First-principles data

We ran DFT (r2SCAN) on NiThN2 [I4/mcm] and found that its modulus of elasticity in shear is 89 GPa and its elastic modulus (E) is 231 GPa.